Simulation summary

According to r2SCAN meta-GGA, AlBP<sub>2</sub> in P3m1 (ε = +1.5% along [1-100], all other strain components zero) has an average distance from each atom to its closest neighbor of 2.093 Å, a min. Al–1NN distance of 2.268 Å and a maximum first-shell bond length around aluminum of 2.379 Å.

According to r2SCAN meta-GGA, rutile NbO<sub>2</sub> (remark: doubtful) has an average distance from each atom to its closest neighbor of 2.006 Å.

At the r2SCAN meta-GGA level, PdNiAuIn in Pmmm (-3% biaxial strain in the (001) plane, other dimensions held) shows an average distance from each atom to its closest neighbor of 2.674 Å, a min. Au–1NN distance of 2.674 Å and a maximum first-shell bond length around gold of 2.825 Å.

According to HSE06 hybrid DFT, AgGaSe2 in P-4m2 (on the lattice of AgAlSe2) has an average distance from each atom to its closest neighbor of 2.483 Å and an average of the 4 shortest interatomic distances from the Ga site of 2.431 Å.

At the HSE06 hybrid DFT level, lithium strontium antimonide (Li<sub>4</sub>SrSb<sub>2</sub>) in R-3m (shear strain of +1.5% between the [1-100] and [0001] directions) shows an average distance from each atom to its closest neighbor of 2.854 Å, a min. Sb–1NN distance of 2.723 Å and a maximum first-shell bond length around antimony of 3.019 Å.

According to GGA-PBEsol, the Ba-Hg compound BaHg<sub>2</sub> in Imma (at the lattice parameters of BaIn<sub>2</sub>) has an average distance from each atom to its closest neighbor of 3.151 Å and an average of the 4 shortest interatomic distances from the Hg site of 3.054 Å.

According to r2SCAN meta-GGA, InAl3Ga2N6 in Cm (+3% biaxial strain in the (001) plane, other dimensions held) has an average distance from each atom to its closest neighbor of 1.952 Å, a min. In–1NN distance of 2.187 Å and a maximum first-shell bond length around indium of 2.210 Å.

At the HSE06 hybrid DFT level, Al<sub>4</sub>As<sub>4</sub>Ga<sub>2</sub>NP in Cm (shear strain of +3% between the [001] and [010] directions) shows an average distance from each atom to its closest neighbor of 2.206 Å, a min. Al–1NN distance of 1.922 Å and a maximum first-shell bond length around aluminum of 2.428 Å.